ScAg3As2O8 [C2/m] | r2SCAN | ΔHf -1.5 eV atom⁻¹
WCo3AlCu [I4/mmm] | PET-OMat-S (machine-learned potential) | ΔHf -0.1 eV atom⁻¹
MgNi3Ag2 [P-3m1] | PBEsol | ΔHf 0.1 eV atom⁻¹
K4H4TeS3 [P1] | rev-vdW-DF2 (remark: doubtful: it includes the strain energy of another functional's geometry) | ΔHf -0.7 eV atom⁻¹
BaSrMg2 [P4/mmm] | HSE06 | ΔHf 0.0 eV atom⁻¹
Ca2CuNiGe2 [P-4m2] | MS-B86bl | ΔHf -0.5 eV atom⁻¹
GeSSe [P-3m1] | LDA+SOC (remark: doubtful: it includes the strain energy of another functional's geometry) | ΔHf -0.2 eV atom⁻¹
gadolinium niobate [I41/amd] | r2SCAN | ΔHf -3.3 eV atom⁻¹
Sc4InGaC2 [P-6m2] | HSE06 | ΔHf -0.7 eV atom⁻¹
ZrTiPt [P4/nmm] | HSE06 | ΔHf -0.8 eV atom⁻¹
Sc2HfZrN2O4 [C2] | PBEsol | ΔHf -2.8 eV atom⁻¹
LaAu2GeSi [I4mm] | vdW-DF3-opt2 | ΔHf -0.6 eV atom⁻¹
WTaAl2 [Cmmm] | PBEsol | ΔHf -0.1 eV atom⁻¹
Ir4Tl4AlB [C2/m] | PBEsol | ΔHf 0.0 eV atom⁻¹
MgCu2SiS2Se2 [C2] | r²SCAN+D3(BJ) (remark: doubtful: it includes the strain energy of another functional's geometry) | ΔHf -0.8 eV atom⁻¹
SrAgAsO4 [Cmcm] | r²SCAN+D3(BJ) | ΔHf -1.8 eV atom⁻¹
BaSr2O3 [Immm] | PBEsol | ΔHf -2.7 eV atom⁻¹
NbNiSi [Imma] | rev-vdW-DF2 | ΔHf -0.6 eV atom⁻¹
LiBSiS4 [I-4] | LDA (remark: doubtful: it includes the strain energy of another functional's geometry) | ΔHf -0.8 eV atom⁻¹
calcite-type gallium borate | r2SCAN | ΔHf -2.4 eV atom⁻¹
Rb2Cu2SeTe [P-6m2] | OFR2 | ΔHf -0.6 eV atom⁻¹
ScTi5 [P-62m] | vdW-DF | ΔHf 0.0 eV atom⁻¹
Rb2Be2BrCl5 [Cm] | r2SCAN | ΔHf -1.9 eV atom⁻¹
CaPdAuAg [I-4m2] | PBEsol | ΔHf -0.5 eV atom⁻¹
CsNaZnS2 [C2/c] | BLYP+D3(BJ) | ΔHf -1.5 eV atom⁻¹
BeHgZn2S4 [R3m] | r2SCAN | ΔHf -0.8 eV atom⁻¹
CaAg3Ga [I4mm] | r²SCAN-L | ΔHf -0.2 eV atom⁻¹
zinc orthostannate [I-42m] | GAM (remark: doubtful: it includes the strain energy of another functional's geometry) | ΔHf -1.2 eV atom⁻¹
Ca2Y4PtAu5 [I4/mmm] | PET-MAD-S 1.6 (machine-learned potential) | ΔHf -1.0 eV atom⁻¹
Nd2PtCu [Amm2] | r2SCAN | ΔHf -0.7 eV atom⁻¹
BaSr2CaTe4 [P2/m] | HSE06 (remark: doubtful: it includes the strain energy of another functional's geometry) | ΔHf -1.9 eV atom⁻¹
InGa3PBi3 [Pmm2] | vdW-DF3-opt1 | ΔHf 0.0 eV atom⁻¹